Calculated properties

When the reaction O-SiPh(OMe)2* + H2O → O-SiPh(OH)(OMe)* + MeOH (co-reactant's ligand exchange; following O-H* + SiPh(OMe)3 → O-SiPh(OMe)2* + MeOH; the grafted Si is bonded to one O of the surface) on low-cristobalite SiO2(101) with 4.9 single silanol groups per square nanometre (surface supercell of 1.63 nm²) is calculated with r2SCAN+rVV10 (remark: not checked against measurements), the precursor-state adsorption energy before reaction (negative = bound) is -0.80 eV, the E(separated products) − E(separated reactants) is 0.08 eV, the reaction energy at the most stable site found, from separated reactants to separated products is -0.05 eV, the energy of the adsorbed products relative to the separated reactants, before desorption is -0.68 eV and the energy required to desorb the gaseous product is 0.76 eV.